At the r²SCANh level, cubic LiNa<sub>3</sub>Br<sub>4</sub> [Pm-3m] (remark: doubtful: it includes the strain energy of another functional's geometry) shows an energy of mixing from NaBr and LiBr in the Fm-3m structure of 17.48 meV/atom.